Compound  System  Theory  Remark  Isotropic ¹¹⁵In HFCC [MHz]  Smallest-magnitude principal value of the ¹¹⁵In hyperfine tensor [MHz]  ¹¹⁵In A-tensor principal value (middle by absolute value) [MHz]  ¹¹⁵In HFCC (largest-magnitude principal component) [MHz]
a-In–Ga–Zn–O with cation ratio In:Ga:Zn = 4:1:1  In atom (neighbours O at 2.15, 2.16, 2.18, 2.26, 2.28 and 2.31 Å; nearest metal In at 3.14 Å; 2.4 Å from the defect) at an O vacancy with one H 4.2 Å away (charge 0; as H on metal; the missing O was bonded to 1 In and 2 Ga; the metals nearest to the vacant site are In at 1.9 Å, Zn at 2.0 Å, In at 2.4 Å, In at 2.5 Å and Ga at 3.4 Å)  HSE06 on r2SCAN geometries  not checked against measurements; a learned potential made the glass; the structure isn't a minimum in HSE06; this method's Ga and In couplings were 30 to 70% too small in two measured radicals; the isotropic part lacks core polarization; this form is never the stable one in HSE06  -30.5  -28.8  -30.9  -31.8